{"formula": "AlCuMgLi(110) surface", "sg": "F4̄3m", "xc": "r2SCAN meta-GGA", "work function [eV]": 3.54}
{"formula": "Nb10C7", "sg": "C2/m", "xc": "r2SCAN meta-GGA", "volumetric mass density [g/cm3]": 7.60, "energy above the convex hull of competing phases [meV/atom]": 46, "cohesive energy [eV/atom]": 7.53, "density of states at the Fermi energy [per eV per atom]": 0.34}